Simulation summary

Compound	Symmetry	System	Theory	Remark	Result
hexagonal La2O3	-	nearest-neighbor Si_La–N_O pair, charge +3, at a 4-fold site of O, C1 symmetry, local vibrational mode: the 4th highest of 5	r2SCAN	its lab check passed, but had no case like this	harmonic wavenumber 837 cm-1; harmonic LVM frequency ω with ³⁰Si instead of ²⁸Si as the defect Si atom 831 cm-1
single substitutional Nb impurity in the surface plane of Ti(0001)	-	-	rev-vdW-DF2	magnetic, but relaxed without spin	height of the niobium atom over the uppermost atoms of the pristine surface -0.25 Å; off-site displacement of Nb 0.25 Å; distance from the niobium atom to its nearest titanium neighbor 2.66 Å; AIM atomic charge q_Nb -1.19 e; maximum atomic displacement d_max in the host 0.14 Å
Si3H8(a) → SiH3SiH2SiH2(a) + H(a) on Si-terminated CoSi2(111) predosed to a coverage of 9.0 Cl atoms/nm²	-	1.12 nm² cell	optB88-vdW//rev-vdW-DF2	the same calculation in rev-vdW-DF2 missed its lab check on clean surfaces' barriers; the surface itself rearranges; the layer rearranges into a higher form than its reference, and a lower one may exist; may include a further rebuilding of the surface; a lower path may have been missed	activation barrier relative to the adsorbed reactant 2.11 eV; ETS − E(separately adsorbed products) 1.55 eV; ETS relative to the gas-phase reactant 1.59 eV
hydroxylated (001) face of anatase-phase TiO2 bearing 4.7 terminal OH groups per square nanometer	-	surface O atom (bonded to O and 2 Ti; 1.3 Å below the adsorbate-free surface's top heavy atom) beside reacted F2 (split into 2 × F (on Ti)), coverage 0.78 per nm²	PBEsol ΔSCF on r2SCAN+rVV10 geometries	its lab check passed, but had no case like this; the real surface's full reconstruction is left out; other products may be lower; less sure, as electrons probably drifted into a level that the hole pulls down	BE(O 1s) relative to E_vac of the surface prior to adsorption (single-line experimental calibration) 538.44 eV; O 1s binding energy shift relative to the substrate peak 2.75 eV
O diffusion along the Σ7 (321)[-111] symmetric tilt grain boundary in fcc Ir	-	-	RPBE	the same calculation in r2SCAN missed its lab check	interstitial O migration energy along [-111] 0.85 eV; interstitial O migration energy along [1-45] 1.25 eV
gas-phase dissociative ionization e⁻ + MgCl(NMe2) → MgCl + NMe2⁺ (rearranged) + 2 e⁻	-	-	B2GP-PLYP-D3(BJ)//ωB97X-D3(BJ)	not checked against measurements	thermodynamic threshold (T = 0 K) 8.56 eV
Pt	Fm-3m	B step (close-packed, with a triangular microfacet) on the (111) surface, unreconstructed, one layer high, from the vicinal (553) surface with terraces 10.4 Å wide	r2SCAN+rVV10 on rescaled PBEsol geometries	this method missed its lab check	step energy per repeat unit along the edge 303 meV; ledge energy per unit length 108.8 meV/Å
amorphous gallium-zinc oxide (1:5 Ga:Zn)	-	Zn atom (neighbours O at 1.91, 1.95 and 2.02 Å; H at 1.78 Å; nearest metal Zn at 2.95 Å; 1.78 Å from the defect) at an O vacancy holding two H (charge 0; as two H on metals; the missing O was bonded to 4 Zn; nearest metals Zn at 1.6 Å, Zn at 2.1 Å, Zn at 2.1 Å, Zn at 2.7 Å and Zn at 3.5 Å)	HSE06 ΔSCF on r2SCAN geometries	not checked against measurements; a learned potential made the glass; includes a lasting rearrangement of the glass	Zn 2p BE shift vs. mean Zn BE of the defect-free film 0.30 eV
cleavage of the Si-N bond in Si(NH2)F2-N(SiH3)2 (Si3N4 cluster model) by aqueous HF in the presence of H3PO4	-	3 further explicit waters, etchant at 1 mol/L, its parts already together, associative path	ωB97M-V/SMD//B3LYP-D4	this method missed its lab check; a structure keeps a stray imaginary mode	electronic energy change on forming the second intermediate (an adduct) from the isolated reactants -121.5 kJ/mol
a shorted capacitor of polar (Pca21) HfO2 (001) between W(110) electrodes	-	8 cation planes thick, bcc W strained to fit the film, abrupt single-domain model, polarization counted from cubic fluorite, with 1 O removed for each outermost cation at its top interface, at the bottom electrode	LDA on r2SCAN+rVV10 geometries	the same calculation in r2SCAN+rVV10 missed its lab check; includes any change in the interface's bonding	ΔΦB for electrons (P away from electrode − P toward electrode) -0.67 eV
a-Hf0.5Zr0.5O2-coated a-SiO2	-	O atom (bonded to 3 Zr at 2.06 to 2.13 Å; 3.1 Å from the defect's centre; 5.5 Å into the amorphous Hf0.5Zr0.5O2 from the interface) at interstitial H (charge -2; spin moment 1 μB; 4.5 Å into the amorphous Hf0.5Zr0.5O2 from the interface) in a stack	HSE06 ΔSCF	atoms' shifts narrowly missed their lab check; one small model of the interface; the mean of any spin-split line; includes a wider rearrangement of the stack	XPS binding-energy shift of O 1s from the same atom's defect-free value -0.13 eV
HfZrO4	Pc	Pt on Hf's site, polar orthorhombic phase, Hf and Zr in alternate (001) planes, charge -1, spin 1/2, about C1 symmetry, nucleus: O with 2 Zr at 1.99 to 2.09 Å and 1 Pt at 2.20 Å, 2.2 Å from the atom with the most spin	HSE06	-	¹⁷O A-tensor eigenvalue of smallest magnitude -63.4 MHz; ¹⁷O principal hyperfine coupling constant (middle by magnitude) -64.2 MHz; largest-magnitude principal value of the ¹⁷O hyperfine tensor -161 MHz; core correction A1c to the ¹⁷O Fermi-contact hyperfine coupling 27.0 MHz